Computed values

We ran r2SCAN+rVV10 on NiAu in P4/nmm and found that its total magnetic moment per atom is 0.33 μ_B/atom.

We ran DFT (r2SCAN) on the (101) surface of MnRh5In4 in P4/mmm (6.2 Å film) and found that its total magnetic moment per atom is 0.47 μ_B/atom.